When AgAu$_{4}$Ni [P4/mmm] is calculated with optPBE-vdW, the computed VBM–CBM gap is 0.00 eV.
We ran HSE06 on a two-dimensional structure of SnWS$_{2}$Te$_{2}$ [Cm] (2 monolayers) and found that its computed VBM–CBM gap is 0.00 eV.
When the (110) surface of CoNiGeSi [Pmm2] (4.4 Å film) is calculated with PBEsol, the computed VBM–CBM gap is 0.00 eV.
We ran HSE06 on PbSnGe$_{6}$Se$_{6}$Te$_{2}$ [Pm] and found that its computed VBM–CBM gap is 0.38 eV.